Computed values

| crystal | symmetry | system | method | result |
|---|---|---|---|---|
| Sn<sub>3</sub>ZnPt<sub>4</sub>Ca<sub>2</sub> | #21 | Cd substitutional on Sn (4-fold site), 1 in 9 | DFT (PBEsol) | lattice constant a 5.885 angstrom; lattice parameter b 5.887 angstrom; c lattice constant 11.85 angstrom; doped-site bond distance d<sub>avg</sub>, averaged over the 4 nearest neighbours 2.710 angstrom |
| Mo<sub>2</sub>WTaN<sub>4</sub> | #5 | - | HSEsol+SOC | DOS within ~0.4 eV of E<sub>F</sub> 0.421 states/eV per atom |